Computed values

With r2SCAN+rVV10, we obtain for the etch step (*O)3Zr(OH) + HF(g) + H2O(g) → (*O)3ZrF + H2O(g) + H2O(g) (HF replacing OH, with H2O as the proton's relay; Zr in place of the reacting Si atom) on OH-terminated SiO2(101) (α-cristobalite, single silanols, 4.9 OH nm⁻²) (1.63 nm² cell) a pre-reaction highest occupied energy level of the slab with respect to vacuum of -8.20 eV, a lowest unoccupied orbital energy of the initial slab on the absolute vacuum scale of -1.87 eV, a highest occupied energy level of the slab relative to vacuum after the reaction step and removal of any gaseous product of -8.23 eV and a slab LUMO energy vs. vacuum after reaction, with any gas-phase product removed of -1.77 eV.
With r2SCAN+rVV10, we obtain for the etch step (*Si)(*SiH)2SiH + HBr(g) → (*SiH)2SiHBr + *SiH (HBr breaking the Si-Si back bond) on Si(110) surface with each topmost Si atom bonded to one H atom (1.25 nm² cell) (remark: its k-points omit Γ, so the gap may be too wide) a pre-reaction highest occupied energy level of the slab with respect to vacuum of -5.31 eV and a lowest unoccupied orbital energy of the initial slab on the absolute vacuum scale of -3.23 eV.